Calculated properties

r2SCAN+rVV10 gives a surface N atom (bonded to 2 H and Si, and to Si of the adsorbate; level with the adsorbate-free surface's top heavy atom) beside intact adsorbed SiCl4 on Si(100)-(2×1), with one NH2 and one H on each dimer, and every NH2 on the same side of the row (coverage 0.85 per nm²) a shortest N-H bond distance of 1.02 Å, a longest N-H bond distance of 1.03 Å, a N-Si bond distance of 1.86 Å and a bond length between surface N and adsorbate Si of 1.99 Å.